Formula & Symmetry & Case & Method & Remark & Result \\
\hline
CoSi2 & Fm-3m & Au migration by the vacancy mechanism, on Si's site, paired with a vacancy of Si & r2SCAN meta-GGA & not checked against measurements; activation energies built on it missed their lab check & migration barrier (in all three dimensions) 1.54 eV; top of the highest hop in which the guest moves (above the lowest guest-vacancy pair) 1.54 eV \\
tetragonal CNTi$_2$ & I4$_1$/amd, No. 141 & vacancy-mediated migration of Cu, ordered-alloy cell, substitutional defect at Ti as a complex with a Ti monovacancy & HSE06 on r2SCAN geometries & not checked against measurements; a hybrid on so coarse a k-mesh is unreliable in a metal; activation energies built on it missed their lab check & migration barrier (in all three dimensions) 3.35 eV \\
single Ta vacancy at the mixed Si/Ta-terminated Ta$_2$Si(101) surface (CuAl$_2$ type) & - & ideal surface with the energetically preferred termination & DFT (PBEsol) & the same calculation in r2SCAN missed its lab check on pure metals' adatoms; this ideal face wouldn't be stable in equilibrium & migration barrier (along [-1-11]) 2.54 eV; activation energy of diffusion, formation plus migration (along [-1-11], stoichiometric crystal at 300 °C) 2.74 eV \\
m-zirconium(IV) oxide & - & Be interstitial migration, path: the lowest for long-range travel along one line, charge +2 & r2SCAN meta-GGA & not checked against measurements & migration barrier 0.57 eV; slope of the migration barrier with tensile biaxial strain in the (001) plane 13 meV/%; slope of the migration barrier with tensile strain under uniaxial stress along [100] -35 meV/% \\
V_Si on Si-terminated C49-TiSi$_2$(110) & - & lowest-energy surface reconstruction found within the (1×1) cell & DFT (PBEsol) & the same calculation in r2SCAN missed its lab check on pure metals' adatoms; its lowest form is 2 × Si vacancy plus Si adatom; uses lower magnetic states in which it wasn't relaxed; another, rearranged cut of this plane is lower; this form of the face wouldn't be stable in equilibrium & migration barrier (along [001]) 0.84 eV; saddle-point energy relative to the unreconstructed defect (along [001]) 0.33 eV \\
Nb2N & P-31m & Ni migration by the interstitial mechanism & PBEsol on r2SCAN geometries & not checked against measurements & migration barrier (within the (001) plane) 1.52 eV; migration barrier (in all three dimensions) 2.61 eV; solution energy at the highest saddle (against bulk Ni) 4.63 eV \\
cubic elemental tantalum & Im$\bar{3}$m, No. 229 & vacancy-mediated migration of Ti, Ta-site substitutional–vacancy pair, vacancy also on the Ta site & PBEsol on r2SCAN geometries & not checked against measurements & migration barrier (in all three dimensions) 0.82 eV; top of the highest hop in which the guest moves (above the lowest guest-vacancy pair) 0.53 eV; solute-vacancy binding energy (positive if they attract) 0.16 eV \\
diamond cubic elemental silicon & Fd$\bar{3}$m, No. 227 & B interstitial migration, path: the lowest for long-range travel, charge -1 & DFT (PBEsol) & - & migration barrier 0.69 eV \\
4H-SiC & P63mc & N migration by the interstitial mechanism, path: the lowest for long-range travel within one plane, charge 0 & DFT (PBEsol) & not checked against measurements & migration barrier 2.24 eV \\
Nb adatom on the Si-terminated C40 NbSi$_2$(10$\bar{1}$1) surface & - & bulk-terminated surface & DFT (PBEsol) & the same calculation in r2SCAN missed its lab check on pure metals' adatoms; its lowest form is Nb on Si's site plus Si adatom; a lower path may exist; may depend on the cell's size; may not be converged with the cell's size; uses lower magnetic states in which it wasn't relaxed; another, rearranged cut of this plane is lower; this ideal face wouldn't be stable in equilibrium & migration barrier (along [010]) 1.72 eV; activation energy of diffusion, formation plus migration (along [010], stoichiometric crystal at 300 °C) 2.40 eV; migration barrier counted from the lowest metastable state on its path (along [010]) 0.91 eV; saddle-point energy relative to the unreconstructed defect (along [010]) 1.24 eV; migration barrier (across [010]) 2.16 eV; activation energy of diffusion, formation plus migration (across [010], stoichiometric crystal at 300 °C) 2.84 eV \\
adsorbed Al atom on the mixed Al–Sc termination of L1_2-ordered Al$_3$Sc(211) & - & ideal surface with the energetically preferred termination & RPBE & the same calculation in r2SCAN missed its lab check on pure metals' adatoms & migration barrier (along [01-1]) 0.70 eV; activation energy of diffusion, formation plus migration (along [01-1], stoichiometric crystal at 300 °C) 0.89 eV; migration barrier (across [01-1]) 1.31 eV; activation energy of diffusion, formation plus migration (across [01-1], stoichiometric crystal at 300 °C) 1.50 eV; migration barrier counted from the lowest metastable state on its path (across [01-1]) 1.11 eV \\
the Ni vacancy on Si-terminated MnP-type NiSi(101) & - & top atoms shifted to the lowest form found in the cut's own cell & RPBE & the same calculation in r2SCAN missed its lab check on pure metals' adatoms; a lower path may exist; may depend on the cell's size; this form of the face wouldn't be stable in equilibrium & migration barrier (along [010]) 1.63 eV; migration barrier (across [010]) 2.02 eV \\